Simulation summary

| Formula | Space group | System | Theory | Remark | Result |
|---|---|---|---|---|---|
| tetragonal TiCo4Al3 | I4/mmm | at 3 GPa | r²SCAN | - | density of states within about 0.2 eV of the Fermi level 0.475 states/eV per atom; spin polarisation near the Fermi level 68.07 %; largest spin moment on one atom 0.514 μB |
| trigonal ordered Ta0.5Nb0.5As | P3m1 | - | AM05 | - | density of states within about 0.2 eV of the Fermi level 1.278 states/eV per atom |
| rhombohedral Zr2AuIn3 | R-3m | - | WC | - | density of states within about 0.2 eV of the Fermi level 0.587 states/eV per atom |
| Ti4AlSiC2 | P-6m2 | - | r²SCAN+SOC | - | density of states within about 0.2 eV of the Fermi level 0.372 states/eV per atom |
| UAl3 | Pm-3m | - | HSE06 | not the ground state | density of states within about 0.2 eV of the Fermi level 0.382 states/eV per atom; spin polarisation near the Fermi level 2.59 %; largest spin moment on one atom 2.377 μB |
| AuAg | P21/m | - | r²SCAN | - | density of states within about 0.2 eV of the Fermi level 0.242 states/eV per atom |
| trigonal Cd3N2 | P-3m1 | - | r²SCAN+D3(BJ)-ATM | - | density of states within about 0.2 eV of the Fermi level 0.085 states/eV per atom |
| orthorhombic AgZn5 | Cmmm | - | r²SCAN | - | density of states within about 0.2 eV of the Fermi level 0.274 states/eV per atom |
| tetragonal HfO | I4_1md | - | WC | - | density of states within about 0.2 eV of the Fermi level 0.202 states/eV per atom; mean Fermi velocity 2.336 10⁵ m/s |
| monoclinic Ag4PtCu3 | C2/m | - | PBEsol | - | density of states within about 0.2 eV of the Fermi level 0.269 states/eV per atom |
| tetragonal Mn4Fe2GeSi | P-4m2 | -1.2% biaxial strain in the (001) plane | TM | doubtful | density of states within about 0.2 eV of the Fermi level 0.347 states/eV per atom; spin polarisation near the Fermi level 76.03 %; largest spin moment on one atom 2.342 μB |
| rhombohedral Ni3Tl2Se2 | R-3m | - | r²SCAN+rVV10 | - | density of states within about 0.2 eV of the Fermi level 0.674 states/eV per atom |
| monoclinic Lu3Ru2Zn4 | C2/m | on the lattice of La3Ru2Zn4 | SG4 | - | density of states within about 0.2 eV of the Fermi level 0.588 states/eV per atom |
| hexagonal HgGaSSe | P6_3mc | - | vdW-DF-cx | - | density of states within about 0.2 eV of the Fermi level 0.445 states/eV per atom |
| cubic AsTe | Fm-3m | -0.5% uniaxial strain along [001] | PBEsol | - | density of states within about 0.2 eV of the Fermi level 0.498 states/eV per atom; mean Fermi velocity 15.69 10⁵ m/s; energy relative to the unstrained cell 0.260 meV/atom; uniaxial stress, positive in tension -0.723 GPa |
| MoNi3 | Pmmn | +2.4% biaxial strain in the (010) plane, other dimensions held | SOGGA11 | - | density of states within about 0.2 eV of the Fermi level 0.787 states/eV per atom |
| In3As2Sb | Immm | - | PBEsol | - | density of states within about 0.2 eV of the Fermi level 0.532 states/eV per atom |
| hexagonal LiLaPd | P-62m | on the lattice of MgLaPd | r²SCAN | - | density of states within about 0.2 eV of the Fermi level 0.592 states/eV per atom |
| cubic Pd7Au | Fm-3m | - | PBEsol | - | density of states within about 0.2 eV of the Fermi level 1.869 states/eV per atom; shear modulus (Hill average) 48.63 GPa; Young's modulus (Hill average) 134.9 GPa; elastic constant C11 230.4 GPa; elastic constant C12 183.4 GPa; elastic constant C44 78.80 GPa |
| tetragonal La2Ni2SnSiAs2 | P4mm | - | r²SCAN | - | density of states within about 0.2 eV of the Fermi level 0.568 states/eV per atom |
| trigonal SnGeSe3 | P-31m | - | rev-vdW-DF2 | - | density of states within about 0.2 eV of the Fermi level 0.422 states/eV per atom |
| orthorhombic Rh5Ag | Cmmm | - | BEEF-vdW | - | density of states within about 0.2 eV of the Fermi level 1.891 states/eV per atom |
| hexagonal W2AlC | P6_3/mmc | - | HSE06 | - | density of states within about 0.2 eV of the Fermi level 0.408 states/eV per atom; shear modulus (Hill average) 121.5 GPa; Young's modulus (Hill average) 310.1 GPa; elastic constant C11 360.9 GPa; elastic constant C12 107.6 GPa; elastic constant C13 194.6 GPa |
| Pt3S4 | R-3m | at 1 GPa | r²SCAN | - | density of states within about 0.2 eV of the Fermi level 0.287 states/eV per atom |
| rhombohedral Cu6Ge | R-3m | at 6 GPa | mBEEF | - | density of states within about 0.2 eV of the Fermi level 0.271 states/eV per atom |
| tetragonal InNbPt2 | P4/mmm | - | HSE06 | - | density of states within about 0.2 eV of the Fermi level 0.537 states/eV per atom |
| hexagonal Pt2Si3 | P6_3/mmc | at 4 GPa | PBEsol | - | density of states within about 0.2 eV of the Fermi level 0.277 states/eV per atom |
| PdCuAu6 | I4/mmm | - | PBEsol | - | density of states within about 0.2 eV of the Fermi level 0.342 states/eV per atom |
| tetragonal CuAl8 | I4/mmm | +2% biaxial strain in the (001) plane, other dimensions held | LDA | - | density of states within about 0.2 eV of the Fermi level 0.345 states/eV per atom |
| orthorhombic Hf3GeN | Cmcm | +0.8% biaxial strain in the (100) plane | r²SCAN | - | density of states within about 0.2 eV of the Fermi level 0.371 states/eV per atom; energy relative to the unstrained cell 1.611 meV/atom; mean in-plane stress, positive in tension 2.205 GPa |
| monoclinic TaNb3As2Bi2 | Cm | - | r²SCAN | - | density of states within about 0.2 eV of the Fermi level 0.258 states/eV per atom |
| trigonal Ni2PdSn2 | P3m1 | - | PBEsol | - | density of states within about 0.2 eV of the Fermi level 0.447 states/eV per atom |